| crystal | symmetry | case | functional | result |
|---|---|---|---|---|
| C1 Hf1 Si1 Ti1 | R3m | +4.5% (0001) biaxial strain, out-of-plane dimension fixed | SCAN | density of states within about 0.2 eV of the Fermi level 0.471 states/eV per atom; mean Fermi velocity 4.607 10⁵ m/s |
| Al1 As1 B1 Sb1 | P3m1 | - | LDA | density of states within about 0.2 eV of the Fermi level 0.203 states/eV per atom; mean Fermi velocity 5.235 10⁵ m/s |
| Mo1 S2 Se2 Ta1 | P6̄m2 | - | LDA | density of states within about 0.2 eV of the Fermi level 0.452 states/eV per atom |
| Al3 Ta1 | Cmmm | using the TaW₃ cell parameters | PBEsol | density of states within about 0.2 eV of the Fermi level 0.458 states/eV per atom; mean Fermi velocity 6.723 10⁵ m/s; Drude plasma energy (mean over directions) 6.460 eV; resistivity times mean free path, ρλ (mean over directions) 9.043 10⁻¹⁶ Ω m² |
| Bi1 Pt2 | P4/nmm | +1% (100) biaxial strain, out-of-plane dimension fixed | r2SCAN+rVV10 | density of states within about 0.2 eV of the Fermi level 0.466 states/eV per atom |
| As1 In2 N1 | P3m1 | (0001)-plane biaxial strain: -0.5% | PBE | density of states within about 0.2 eV of the Fermi level 0.206 states/eV per atom; energy relative to the unstrained cell 0.505 meV/atom; mean in-plane stress, positive in tension -0.607 GPa |
| HgBa2CuO4 | P4/mmm | - | revTPSS | density of states within about 0.2 eV of the Fermi level 0.088 states/eV per atom |
| Mn6MgInC2 | Fm-3m | no spin | PBEsol | density of states within about 0.2 eV of the Fermi level 1.941 states/eV per atom; energy relative to the ferromagnetic start 177.4 meV per Mn atom |
| Ga1 Hg1 Os2 Zn4 | R3̄m | - | RPBE | density of states within about 0.2 eV of the Fermi level 0.415 states/eV per atom |
| C11b Cr₂Al | - | under uniaxial strain of +1% in the [110] direction | RPBE | density of states within about 0.2 eV of the Fermi level 0.900 states/eV per atom; mean Fermi velocity 2.572 10⁵ m/s; energy relative to the unstrained cell 1.030 meV/atom; uniaxial stress, positive in tension 2.765 GPa |
| Ag1 Ca2 Co1 | P4/mmm | (001)-plane biaxial strain: +2% | revPBE | density of states within about 0.2 eV of the Fermi level 1.147 states/eV per atom; mean Fermi velocity 2.214 10⁵ m/s; spin polarisation near the Fermi level -67.24 %; largest spin moment on one atom 1.326 μB; energy relative to the unstrained cell 3.832 meV/atom; mean in-plane stress, positive in tension 1.121 GPa |
| inverse perovskite La₃InN | - | (001)-plane biaxial strain: -3% | PBEsol | density of states within about 0.2 eV of the Fermi level 0.509 states/eV per atom; energy relative to the unstrained cell 25.88 meV/atom; mean in-plane stress, positive in tension -5.569 GPa |
| ZrRuBi | P-62m | at 2 GPa | LAK | density of states within about 0.2 eV of the Fermi level 0.590 states/eV per atom |
| fcc Cr | - | - | WC | density of states within about 0.2 eV of the Fermi level 1.760 states/eV per atom; mean Fermi velocity 3.313 10⁵ m/s |
| B4 Co2 Ni1 Pt1 | Pm | using the FeCo₂NiB₄ cell parameters | r2SCAN | density of states within about 0.2 eV of the Fermi level 0.436 states/eV per atom |
| C1 Si7 | Cm | - | PBEsol | density of states within about 0.2 eV of the Fermi level 0.112 states/eV per atom |